Calculated properties

| Formula | Case | Method | Remark | Result |
|---|---|---|---|---|
| interstitial chlorine impurity at the interface between SiO$_{2}$ and 4H-SiC(0001) | areal density 1.74 × 10¹⁴ cm⁻² | DFT-r2SCAN | a nearly equal site gives another shift; an idealized interface; this method failed its lab check | energy change on moving the dopant from bulk 4H-SiC to the interface -5.77 eV; dopant-induced potential step at the SiO$_{2}$/SiC interface (positive when SiO$_{2}$ bands rise relative to SiC) -0.07 eV |
| SiO$_{2}$/4H-SiC(0001) interface with V on the Si site | areal density 1.74 × 10¹⁴ cm⁻² | DFT-r2SCAN | an idealized interface; this method failed its lab check | energy change on moving the dopant from bulk 4H-SiC to the interface -0.78 eV; dopant-induced potential step at the SiO$_{2}$/SiC interface (positive when SiO$_{2}$ bands rise relative to SiC) -0.17 eV |
| As substituting for Ge or Si at the CoSi$_{2}$(001)/Si$_{0.5}$Ge$_{0.5}$(001) interface | areal density 1.62 × 10¹⁴ cm⁻² | DFT-HSE06 | a nearly equal site gives another shift; the contact is strongly strained; an idealized interface; the same calculation in r2SCAN failed its lab check | interfacial segregation energy relative to bulk Si$_{0.5}$Ge$_{0.5}$ -0.85 eV; interfacial segregation energy relative to bulk CoSi$_{2}$ -0.54 eV; solute energy within CoSi$_{2}$ referenced to that within Si$_{0.5}$Ge$_{0.5}$ -0.31 eV |
| B in place of Ga or In at the interface of In0.5Ga0.5P on GaAs(001) | 1.56×10¹⁴ per cm² | DFT-HSE06 | - | interfacial segregation energy relative to bulk GaAs -0.09 eV; interfacial segregation energy relative to bulk In$_{0.5}$Ga$_{0.5}$P -0.08 eV; solute energy within In$_{0.5}$Ga$_{0.5}$P referenced to that within GaAs -0.01 eV; band offset shift (In$_{0.5}$Ga$_{0.5}$P − GaAs) 0.00 eV |
| Cl as an interstitial at the interface of C49-TiSi2(010) on Si(001) | 0.84×10¹⁴ per cm² | DFT-r2SCAN | another sort of site lies lower; the contact is strongly strained; an idealized interface; this method failed its lab check | segregation energy from bulk Si -3.13 eV; segregation energy referenced to the C49-TiSi$_{2}$ interior (negative favours the interface) -7.28 eV |
| N in place of Ge or Si at the interface of PtSi(110) on Si0.5Ge0.5(111) | 1.25×10¹⁴ per cm² | DFT-r2SCAN | another sort of site lies lower; the reference site may not be converged; an idealized interface; this method failed its lab check | interfacial segregation energy relative to bulk Si$_{0.5}$Ge$_{0.5}$ -2.50 eV; interfacial segregation energy relative to bulk PtSi -3.68 eV; solute energy within PtSi referenced to that within Si$_{0.5}$Ge$_{0.5}$ 1.18 eV |
| B_Si substitutional defect at the interface of beta-Si$_{3}$N$_{4}$ on Si(111) | areal density 1.95 × 10¹⁴ cm⁻² | DFT-r2SCAN | another sort of site lies lower; a nearly equal site gives another shift; an idealized interface; this method failed its lab check | segregation energy from bulk Si -0.13 eV; segregation energy relative to bulk β-Si$_{3}$N$_{4}$ -2.08 eV; ΔE$_{part}$ = E$_{bulk}$(β-Si$_{3}$N$_{4}$) − E$_{bulk}$(Si) 1.95 eV |
| Sb in place of Si at the interface of NiSi(212) on Si(001) | 1.69×10¹⁴ per cm² | DFT-HSE06 | the contact is strongly strained; the reference site may not be converged; a lone dopant may differ; an idealized interface; the same calculation in r2SCAN failed its lab check | segregation energy from bulk Si -1.05 eV; interfacial segregation energy relative to bulk NiSi -1.11 eV; solute partitioning energy from silicon into NiSi 0.07 eV |
| Si$_{0.5}$Ge$_{0.5}$/Si(111) interface containing Na interstitials | areal density 1.95 × 10¹⁴ cm⁻² | DFT-HSE06 | the alloy is an ordered stand-in | segregation energy from bulk Si -0.23 eV; interfacial segregation energy relative to bulk Si$_{0.5}$Ge$_{0.5}$ -0.02 eV; solute partitioning energy from silicon into Si$_{0.5}$Ge$_{0.5}$ -0.22 eV |
| In_Si substitutional defect at the interface of beta-Si$_{3}$N$_{4}$ on Si(111) | areal density 1.95 × 10¹⁴ cm⁻² | DFT-r2SCAN | the reference site may not be converged; an idealized interface; this method failed its lab check | segregation energy from bulk Si -0.84 eV |
| N in place of Si at the interface of Ti5Si3(10-11) on Si(001) | 1.69×10¹⁴ per cm² | DFT-HSE06 | another sort of site lies lower; the contact is strongly strained; an idealized interface; the same calculation in r2SCAN failed its lab check | segregation energy from bulk Si -4.57 eV; interfacial segregation energy relative to bulk Ti$_{5}$Si$_{3}$ -3.83 eV; solute partitioning energy from silicon into Ti$_{5}$Si$_{3}$ -0.75 eV |
| SiO$_{2}$/4H-SiC(0001) interface with B on the Si site | areal density 1.74 × 10¹⁴ cm⁻² | DFT-HSE06 | an idealized interface; this method failed its lab check | energy change on moving the dopant from bulk 4H-SiC to the interface -0.53 eV; dopant-induced potential step at the SiO$_{2}$/SiC interface (positive when SiO$_{2}$ bands rise relative to SiC) -0.14 eV |
| C in place of As at the interface of AlAs on GaAs(001) | 1.56×10¹⁴ per cm² | DFT-r2SCAN | - | interfacial segregation energy relative to bulk GaAs -0.47 eV; interfacial segregation energy relative to bulk AlAs -0.14 eV; solute energy within AlAs referenced to that within GaAs -0.33 eV |
| Sc in place of Al, Ga or In at the interface of In0.5Al0.5P on In0.5Ga0.5P(001) | 0.78×10¹⁴ per cm² | DFT-r2SCAN | - | interfacial segregation energy relative to bulk In$_{0.5}$Ga$_{0.5}$P -0.02 eV; interfacial segregation energy relative to bulk In$_{0.5}$Al$_{0.5}$P -0.04 eV; band offset shift (In$_{0.5}$Al$_{0.5}$P − In$_{0.5}$Ga$_{0.5}$P) 0.01 eV |
| Fe substituting for Al or Ga at the AlN/GaN(0001) interface | areal density 2.85 × 10¹⁴ cm⁻² | DFT-r2SCAN | - | interfacial segregation energy relative to bulk GaN -0.07 eV; interfacial segregation energy relative to bulk AlN 0.00 eV; solute energy within AlN referenced to that within GaN -0.07 eV; band offset shift (AlN − GaN) -0.07 eV |
| H interstitial at the NiGe(212)/Ge(001) interface | areal density 1.55 × 10¹⁴ cm⁻² | DFT-r2SCAN | the contact is strongly strained; an idealized interface; this method failed its lab check | segregation energy from bulk Ge -1.48 eV; interfacial segregation energy relative to bulk NiGe -0.59 eV; solute partitioning energy from germanium into NiGe -0.89 eV |
| GaAs/Ge(110) interface containing Cl interstitials | areal density 1.46 × 10¹⁴ cm⁻² | DFT-HSE06 | - | segregation energy from bulk Ge -0.39 eV |
| Cl interstitial at the WSi$_{2}$(110)/Si(111) interface | areal density 0.49 × 10¹⁴ cm⁻² | DFT-r2SCAN | another sort of site lies lower; the contact is strongly strained; an idealized interface; this method failed its lab check | segregation energy from bulk Si -1.90 eV; interfacial segregation energy relative to bulk WSi$_{2}$ -9.32 eV |
| PtSi(110)/Si(111) interface with Te substituted for Si | areal density 1.3 × 10¹⁴ cm⁻² | DFT-r2SCAN | an idealized interface; this method failed its lab check | segregation energy from bulk Si -2.06 eV; interfacial segregation energy relative to bulk PtSi -2.40 eV; solute partitioning energy from silicon into PtSi 0.33 eV; ΔΦ$_{Bn}$ (doped − undoped) -0.06 eV |
| Au(001)/β-Ga$_{2}$O$_{3}$(100) contact with an interfacial H interstitial | areal density 2.83 × 10¹⁴ cm⁻² | DFT-r2SCAN | a lone dopant may differ; an idealized interface; this method failed its lab check on Si and Ge | segregation energy relative to bulk β-Ga$_{2}$O$_{3}$ -1.25 eV; segregation energy from bulk Au -0.69 eV; partition energy (inside Au less inside β-Ga2O3) -0.56 eV; ΔΦ$_{Bn}$ (doped − undoped) 0.17 eV |
| type-A NiSi$_{2}$(111)/Si(111) interface with N substituted for Si | areal density 1.95 × 10¹⁴ cm⁻² | DFT-r2SCAN | another sort of site lies lower; an idealized interface; this method failed its lab check | segregation energy from bulk Si -0.74 eV; interfacial segregation energy relative to bulk NiSi$_{2}$ -1.29 eV; solute partitioning energy from silicon into NiSi$_{2}$ 0.55 eV; ΔΦ$_{Bn}$ (doped − undoped) -0.03 eV |
| Al in place of Ge or Si at the interface of Si0.75Ge0.25 on Si(001) | 1.69×10¹⁴ per cm² | DFT-HSE06 | the alloy is an ordered stand-in | segregation energy from bulk Si -0.19 eV; interfacial segregation energy relative to bulk Si$_{0.75}$Ge$_{0.25}$ 0.04 eV; solute partitioning energy from silicon into Si$_{0.75}$Ge$_{0.25}$ -0.23 eV |
| As substituting for Ge or Si at the SiO$_{2}$/Si$_{0.75}$Ge$_{0.25}$(001) interface | areal density 0.83 × 10¹⁴ cm⁻² | DFT-r2SCAN | a nearly equal site gives another shift; an idealized interface; this method failed its lab check | interfacial segregation energy relative to bulk Si$_{0.75}$Ge$_{0.25}$ -0.02 eV |
| TiSi(010)/Si(110) interface with P substituted for Si | areal density 0.8 × 10¹⁴ cm⁻² | DFT-r2SCAN | the contact is strongly strained; an idealized interface; this method failed its lab check | segregation energy from bulk Si -1.07 eV; interfacial segregation energy relative to bulk TiSi -0.11 eV |